DFT-HSE06 gives Zn3CdSe4 in Amm2 a lowest optical phonon frequency at Γ (imaginary shown as negative) of 22.74 cm-1.
SevenNet-0 (machine-learned potential) predicts that CsZn₂BO₃Cl₂ in R32 has a mean atomic volume of 24.0 Å³ per atom.
MACE-MPA-0 (machine-learned potential) gives MgAgPtZn in F-43m a ΔEf of -0.46 eV atom⁻¹.
AM05 predicts that Ti₂YS in R3m (remark: doubtful: it includes the strain energy of another functional's geometry) has a ΔEf of -0.59 eV atom⁻¹.